formula & space group & system & theory & remark & result \\
\hline
gas-phase dissociative ionization e⁻ + Ti(NH2)2(NMe2) → Ti(NH2)2 + NMe2⁺ (rearranged) + 2 e⁻ & - & - & PBE0-D3(BJ)//ωB97X-D3(BJ) & not checked against measurements & thermodynamic threshold (T = 0 K) 9.38 eV \\
4H-SiC & P63mc & Cl on C's site next to P on Si's site, in its lowest form at each charge & DD-r2SCAN & its two charges lie on unlike sites or axes; not checked against measurements & transition level ε(+1/+2) measured from the VBM 2.37 eV; ∂(ε(+2/+1) − E_VBM)/∂P 6 meV/GPa; pressure coefficient of EC − ε(+2/+1) -3 meV/GPa \\
zirconium carbide & Fm-3m & W diffusion via vacancies, on Zr's site, paired with a vacancy of Zr & optB86b-vdW on r2SCAN geometries & not checked against measurements; a lower path may be missing; activation energies built on it missed their lab check & Em (3D) 6.01 eV; energy of the highest solute–vacancy exchange transition state above the lowest-energy solute–vacancy pair 6.01 eV \\
HfZrO4 & Pc & W on Hf's site next to a vacancy of O, polar orthorhombic phase, Hf and Zr in alternate (001) planes, charge 0, spin 1, on the O site with 2 Hf and 2 Zr at a mean 2.19 Å, about C1 symmetry, nucleus: W with 6 O at 2.07 to 2.17 Å, part of the defect and with the most spin & PBEsol on HSE06 geometries & transition-metal guests' couplings missed their lab check; the orbital term is left out, and may be large; the isotropic part lacks core polarization & ¹⁸³W anisotropic HFCC (A∥ − A_iso)/2 7.27 MHz \\
clean NiSi(010) (Pnma setting, b the shortest axis) & - & C atom (bonded to O and Ni) of intact adsorbed Ni(CO)4, coverage 0.89 per nm² & r2SCAN+rVV10 & the thin slab distorts; the surface is metastable, as it has a lower form; partly dissociated, with a bond stretched by over 18%; at best metastable, as a reacted form is lower & C–O bond length 1.14 Å; C–Ni bond length 1.77 Å; Δz above the uppermost heavy atom of the adsorbate-free surface 3.9 Å \\
the reaction Mo((CH3)3CN)2(N(CH3)2)2* → Mo(CH3C(CH2)(CH3)N)((CH3)3CN)(N(CH3)2)2* + H* on Mo(321) precovered with 5.4 CH3 per nm² & - & 1.67 nm² cell & harmonic transition-state theory on optB88-vdW//rev-vdW-DF2 & the same calculation in rev-vdW-DF2 missed its lab check on clean surfaces' barriers; the layer rearranges into a higher form than its reference, and a lower one may exist; an adsorbed state may be short-lived; the search may have missed a lower arrangement of the layer; may be too fast, as any rise to the separated fragments isn't counted & log10 of the forward rate constant in s⁻¹ at 200 °C 7.7; log10 of the forward rate constant in s⁻¹ at 300 °C 8.6; log10 of the forward rate constant in s⁻¹ at 400 °C 9.3 \\
SiH3CH3(a) → SiH2CH3(a) + H(a) on the Si-terminated (110) face of Mo5Si3 & - & - & rev-vdW-DF2 & not checked against measurements & ΔE_rxn (species adsorbed separately) -0.69 eV \\
surface reaction AlH(CH3)2(a) → AlH(CH3)(a) + CH3(a) on Al-terminated θ-CuAl2(001) in the presence of preadsorbed I (6.8 atoms nm⁻²) & - & 1.46 nm² cell & r2SCAN+rVV10//rev-vdW-DF2 & the same calculation in rev-vdW-DF2 missed its lab check on clean surfaces' barriers; the surface itself rearranges & activation barrier for the back reaction starting from separately adsorbed products 1.13 eV; ETS relative to the gas-phase reactant -0.19 eV \\
the reaction Ir(C2H4)2Cp(g) + 41/4 O2(g) → Ir(s) + 9 CO2(g) + 4 H2(g) + 5/2 H2O(g) & - & - & CCSD(T) with measured sublimation enthalpies & - & ΔH(298 K) of reaction -44.87 eV \\
amorphous In-Zn-O with In:Zn = 1:2 & - & O atom (bonded to 2 In and 2 Zn; 2.85 Å from the defect) at an O vacancy holding one H (charge -1; as H on metal; the missing O was bonded to 4 Zn; nearest metals Zn at 1.8 Å, Zn at 1.8 Å, Zn at 2.0 Å, Zn at 2.1 Å and Zn at 2.9 Å) & LAK on r2SCAN geometries & such values missed their lab check; a learned potential made the glass; it may ionize in a larger cell; metals trap two of the electrons, and in HSE06 such forms are almost never as stable as charge +1 & C_Q(¹⁷O) -1.85 MHz \\
ordered In0.125Al0.875N & Cm & point defect Ba_Al, an ordered alloy, on the 2a site with 4 N neighbours at a mean 1.91 Å & HSE06 & not checked against measurements & full width at half maximum of the emission band at 300 K for electron capture at charge 0 0.55 eV \\
an O vacancy with added N near the interface of amorphous SiO2 on amorphous InGaZnO4 (model 2) & - & 1.3 Å into the amorphous InGaZnO4 from interface 2 & r2SCAN & one site in one model; a metastable level in HSE06; the glass itself may hold the carrier; includes a wider rearrangement of the stack; an unsure charge correction; the same calculation in HSE06 missed its lab check & Fermi level above the amorphous InGaZnO4 VBM at which charge states +5 and +4 have equal formation energy 0.87 eV \\
zinc orthostannate & P4122 & point defect Ti_i & r2SCAN with HSE06 band edges & a lower state may be missing; a further charge may be stable & lowest stable charge state q 3 e \\
first transition state in the aqueous cleavage of the Si-O bond of Si(OSiH3)3-OSiH3 (a cluster model of SiO2) by HO2⁻ (keeping its O-O bond) & - & 3 further explicit waters, etchant at 1 mol/L, associative path; at this point: Si-O forms & B3LYP-D4/C-PCM & - & Si–O distance to the leaving group 1.629 Å; imaginary frequency (absolute value) 101 cm-1; internuclear distance of the nascent Si–O bond 2.426 Å; bond angle between the attacking and departing groups 75 ° \\
a Si dangling bond (backed by three Si) near the interface of Al2O3 on Si(001) & - & 0.9 Å into the Si from interface 1, the upper (001) face of Si against Al2O3, total charge 0, reaction: Si-H → bare Si + H on a nearby anion & r2SCAN & one path at one site in one model; only H's modes are counted; the same calculation in HSE06 missed its lab check & ZPE(TS) − ZPE(initial state), H isotope -0.082 eV; ZPE correction to the forward barrier (D) -0.058 eV; ZPE correction to the reverse activation energy (H) -0.170 eV; zero-point energy correction to the reverse barrier for deuterium -0.120 eV; ΔE_ZPE (reaction, H) 0.088 eV; difference in zero-point energy between products and reactants, with deuterium 0.062 eV \\
amorphous In-Ga-O with In:Ga = 1:1 & - & In atom (neighbours O at 2.06, 2.08, 2.15, 2.24, 2.40 and 2.56 Å; nearest metal Ga at 3.06 Å; 5.25 Å from the defect) at an O vacancy holding one H (charge 0; as H on metal; the missing O was bonded to 3 In and 1 Ga; nearest metals Ga at 2.1 Å, In at 2.5 Å, In at 2.7 Å, In at 3.2 Å and In at 3.2 Å) & HSE06 on r2SCAN geometries & not checked against measurements; a learned potential made the glass; this method's Ga and In couplings were 30 to 70% too small in two measured radicals; the isotropic part lacks core polarization; this form is never the stable one in HSE06 & Fermi contact term for ¹¹⁵In 48.6 MHz; ¹¹⁵In hyperfine interaction along the principal axis of weakest coupling 44.4 MHz; ¹¹⁵In hyperfine interaction along the principal axis of second-strongest coupling 44.6 MHz; principal value of A(¹¹⁵In) with the largest magnitude 56.7 MHz \\
reaction Ni(CH2CHCH2)(Cp)* → Ni(Cp)* + CH2CHCH2* on Ni-terminated δ-Ni2Si(100) (axes b < a < c) precovered with 5.7 CH3 per nm² & - & 1.05 nm² cell & RPBE//rev-vdW-DF2 & the layer rearranges into a higher form than its reference, and a lower one may exist & ETS relative to the gas-phase reactant 2.74 eV \\
amorphous phase of In-Ga-Zn-O with 1:1:4 cation stoichiometry & - & Ga atom (bonded to 4 O at 1.84 to 1.90 Å), defect-free, quenched sample 6 & r2SCAN & such values missed their lab check; a learned potential made the glass & ⁷¹Ga C_Q 16.4 MHz; asymmetry parameter η of the electric field gradient tensor 0.63 \\
hydroxylated monoclinic ZrO2 (-111) facet with 4.5 μ-OH groups per nm² & - & Cl atom (bonded to Mo; one of 2 alike) of intact adsorbed MoOCl4, coverage 0.75 per nm² & r2SCAN ΔSCF on r2SCAN+rVV10 geometries & not checked against measurements; a bond of the surface opens & Cl 2p3/2 core-electron binding energy shift (ΔCEBE) relative to Cl bound to Mo in an isolated MoOCl4 molecule -2.95 eV; Cl 2p3/2 BE shift, initial-state part (reference: Cl bonded to Mo in gas-phase MoOCl4) -1.92 eV; final-state contribution to the Cl 2p3/2 core-level shift relative to Cl bonded to Mo in gas-phase MoOCl4 -1.03 eV \\
CaAu2 & Imma & - & LAK & not checked against measurements & ballistic conductance per unit area across the (111) plane 0.491 ×10¹⁵ S/m²; average Sharvin conductance per unit area over all plane orientations 0.463 ×10¹⁵ S/m² \\
2×1-reconstructed Si(100) slab with both atoms of every dimer singly F-terminated & - & N atom (bonded to 2 C and Hf, and to Si of the surface) of intact adsorbed HfCp(NMe2)3, coverage 0.85 per nm² & PBEsol ΔSCF on r2SCAN+rVV10 geometries & not checked against measurements; partly dissociated, with a bond stretched by over 18%; at best metastable, as a reacted form is lower & core-level N 1s binding-energy shift relative to N bonded to 2 C and Hf in gaseous HfCp(NMe2)3, a mean over 3 such atoms 1.93 eV \\
the aqueous oxidation of the Ge-H bond of GeH2(SiH3)-H (a cluster model of SiGe) by peracetic acid with HF & - & 3 further explicit waters, etchant at 1 mol/L, its parts already together, one-step oxidation & ωB97M-V/SMD//B3LYP-D4 & this method missed its lab check; the change with temperature is unreliable; B3LYP-D4 and ωB97M-V disagree, so the saddle may be misplaced; probably too high, as this functional overestimates saddles with a long O-O bond; ωB97M-V's barriers for Ge and SiGe are far above those from measured etch rates & overall free-energy barrier ΔG‡ (80 °C, largest climb from the reactants or any earlier minimum) 138.7 kJ/mol; log₁₀(k_TST/s⁻¹) per bond (80 °C, [preassociated etchant] = 1 M) -7.6 \\
OH-terminated α-cristobalite SiO2(101) with 4.9 single Si-OH groups per nm² & - & band of the Hf-Cl stretch of Cl bonded to Hf (the higher in wavenumber of 2 such; one mode per cell) at the reacting site after the step Si-O-H* + HfCl4 → Si-O-HfCl3* + HCl (earlier: SiCl4 binds at O-H and loses Cl as HCl, then H2O replaces the grafted group's Cl with OH, releasing HCl (three times)), 1.6 nm² cell & PBEsol & the product may have lower forms & avg. bond length (stretching bonds) 2.321 Å \\
substitutional zirconium on an ruthenium site in a-Ru72B28 & - & mean over sites & RPBE on r2SCAN geometries & not checked against measurements; a learned potential made the glass & energy of substitution with Zr and Ru chemical potentials taken from the bulk elements -1.03 eV \\